Crystal & Symmetry & System & Theory & Remark & Result \\
\hline
baddeleyite-type hafnia & - & Ba-on-Hf substitution complexed with F in an interstitial position, charge -1, on the O site with 3 Hf at 2.04 to 2.14 Å, atom: O with 1 O at 1.49 Å, 3 Hf at 2.11 to 2.84 Å and 1 Ba at 2.70 Å, part of the defect & r2SCAN & - & ground-state q$_{Bader}$(O) -0.68 e \\
amorphous In-Ga-Zn-O (In:Ga:Zn = 3:2:1) & - & Ga atom (with a share of the trapped electrons; neighbours O at 1.86, 1.93 and 2.14 Å; nearest metal Zn at 2.33 Å; 1.82 Å from the defect) at an O vacancy holding one H (charge -1; as H on metal; the missing O was bonded to 1 In, 1 Ga and 2 Zn; nearest metals Ga at 1.8 Å, Zn at 1.8 Å, In at 2.4 Å, Zn at 2.4 Å and Ga at 2.6 Å) & LAK ΔSCF on r2SCAN geometries & not checked against measurements; a learned potential made the glass; it may ionize in a larger cell; metals trap two of the electrons, and in HSE06 such forms are almost never as stable as charge +1; without the cell's charged background, about 0.2 eV higher per unit of positive charge & Ga 2p core-level binding energy shift relative to the Ga average in the defect-free film -0.69 eV \\
W & Im-3m & randomly placed V atoms on W sites, 25.0 per 100 lattice sites & PBEsol & - & RMS atomic displacement from lattice sites 0.03 Å; largest principal lattice strain in any cell vs. the perfect crystal at the same volume (±2 points) 0.2 % \\
amorphous In-Ga-Zn-O (In:Ga:Zn = 5:1:3) & - & O atom (bonded to 2 In and 1 Ga; 3.07 Å from the defect) at an O vacancy (charge 0; the missing O was bonded to 4 In; nearest metals In at 1.8 Å, In at 1.9 Å, In at 1.9 Å, In at 3.6 Å and In at 3.7 Å) & LAK on r2SCAN geometries & such values missed their lab check; a learned potential made the glass & ¹⁷O quadrupolar coupling constant C_Q 4.45 MHz \\
zb-AlN:Sr,Hf with Sr on 4.17% and Hf on 4.17% of cation sites & - & zero external stress, random alloy modelled by one Al$_{44}$Sr$_{2}$Hf$_{2}$N$_{48}$ SQS & r2SCAN+rVV10 & - & N effective coordination number 3.8; average bond distance of N to its bonded neighbors 1.905 Å \\
Zn$_{2}$SnO$_{4}$ (P$_{4122}$):Hf_Zn 6.25%, 1.5×10²¹ cm⁻³ & - & dopants: neutral and periodic, site neighbors: 6 O, lattice: undoped r2SCAN, site symmetry: 2, SOC: off & LAK on r2SCAN geometries & the same calculation in HSE06 missed its lab check; another form is close in energy, and other methods may prefer it & calculated shift in band-gap energy when the undoped host is given as many electrons, balanced by a uniform positive background charge -0.019 eV; increase in the optical gap ΔE$_{g}$,opt (undoped host, equal electron density in jellium) 1.898 eV; electron optical effective mass (undoped host, same electron concentration, jellium background) 0.570 m_e; unscreened plasma energy ħω_p of the undoped host at the same electron density in jellium 2.73 eV \\
Si$_{28}$B$_{6}$P$_{4}$O$_{75}$ glass (a borophosphosilicate with Si, B and P in the atomic proportions 14:3:2) & - & reaction B-O + HBr → B-Br + H-O of one molecule with one B-O bond, at the transition state for a representative 1.36 Å B–O bond, attacked B coordinated by 3 O, leaving O by 1 B and 1 Si at 137° to the bond & r2SCAN+rVV10 & the glass is a bond-switching model; the attacked bond doesn't fully break & imaginary frequency ω$_{i}$ of the unstable mode in an otherwise rigid glass 760 cm-1; leaving-group distance d(B–O_lg) at the attacked B 1.46 Å; d(B–Br) between the attacked atom and the Br from the molecule 2.85 Å; internuclear distance r from the transferred H to the Br of the attacking molecule 1.83 Å; distance between the leaving O and the transferred H 1.18 Å \\
thermal ALD of Mo5Si3 on Si-terminated Mo5Si3(110) from MoCl5, then SiHCl3, then H2 & - & doses: 10 Pa for 2 s then 100 Pa for 10 s then 100 Pa for 10 s, with 5 s purges & a mean-field microkinetic model on rev-vdW-DF2 (worse than guessing on published processes) & this model missed its lab check; some by-products' volatility is assumed; saturation is unsure, as dense layers rebuild the surface; no growth of Mo5Si3; that may be false, as this functional puts deposition too far uphill & net Mo growth per cycle at 300 °C 0.00 atoms/nm²; net Si growth per cycle at 300 °C 0.00 atoms/nm²; net Mo growth per cycle at 400 °C 0.00 atoms/nm²; net Si growth per cycle at 400 °C 0.00 atoms/nm² \\
NH$_{2}$/H-terminated AlN(10$\bar{1}$0) (one NH$_{2}$ on each top-layer Al, one H on each top-layer N) & - & surface N atom (bonded to 2 H and Al, and to Mo of the adsorbate; donating an H bond to N; level with the adsorbate-free surface's top heavy atom) beside intact adsorbed MoO2Cl2, adsorbed at an areal density of 1.08/nm² & PBEsol ΔSCF on r2SCAN+rVV10 geometries & its lab check passed, but had no case like this & N 1s BE (vs. E$_{vac}$ of the adsorbate-free surface, one-point calibration to experiment) 402.62 eV; nitrogen 1s core-electron binding energy shift (ΔCEBE) from the same level in the substrate 1.68 eV \\
SiH$_{2}$Cl$_{2}$* → SiH$_{2}$Cl* + Cl* on Si-terminated NbSi$_{2}$(10$\bar{1}$2) with 13.7 Si/nm² preadsorbed & - & simulation cell of 1.53 nm² in the surface plane & r2SCAN+rVV10//rev-vdW-DF2 & the same calculation in rev-vdW-DF2 missed its lab check on clean surfaces' barriers; the layer has a lower arrangement that the search missed; it binds differently on the clean surface & transition-state destabilisation relative to the clean surface, both energies referenced to the gas (positive = less stable) 0.91 eV \\
Si$_{0.5}$Ge$_{0.5}$(100)-(2×1), with one Cl on each dimer atom & - & etch step H(g) → H (on its neighbour Si), with the surface's Si-Si parted (the first reaction of H• near the Si-Si back bond of (*Ge)(*GeCl)(*Si)SiCl), lateral cell area of 1.22 nm² & r2SCAN+rVV10 & one random arrangement of the alloy; the saddle may be that of another motion & r(Si-H) at the TS, bond formed 4.21 Å; lower bound on ν‡, the imaginary frequency at the saddle point 187 cm-1 \\
a-In-Ga-O (cation ratio In:Ga = 1:5) & - & O atom (bonded to 3 Ga; 2.80 Å from the defect) at an O vacancy (charge 0; the missing O was bonded to 1 In and 2 Ga; nearest metals Ga at 1.4 Å, In at 2.0 Å, Ga at 2.7 Å, Ga at 2.9 Å and Ga at 3.3 Å) & HSE06 on r2SCAN geometries & such values missed their lab check; a learned potential made the glass & ¹⁷O quadrupolar coupling constant C_Q 4.24 MHz \\